| Crystal | Space group | System | Theory | Atomic volume [Å³ per atom] |
|---|---|---|---|---|
| NaLi2PBr6 | R-3, rhombohedral | - | LDA | 23.9 |
| Ag4Au2TaNbS8 | P-4m2, tetragonal | -1% biaxial strain in the (001) plane | PBEsol | 25.4 |
| Cu7Ga | Fm-3m, cubic | - | GFN1-xTB (tight binding) | 14.4 |
| InGa2AlSb3As | P1, triclinic | - | HSE06 | 28.8 |
| TaMoSe2Te2 | P3m1, trigonal | -1.6% biaxial strain in the (0001) plane | r²SCAN+rVV10 | 23.4 |
| YZrPt | P4/nmm, tetragonal | - | r2SCAN | 24.3 |
| Mg3PtAu2 | P4/mmm | - | r2SCAN | 16.8 |
| LaBiAl2O6 | Imm2 | -1.5% uniaxial strain along [100] | SevenNet-0 (machine-learned potential) | 11.2 |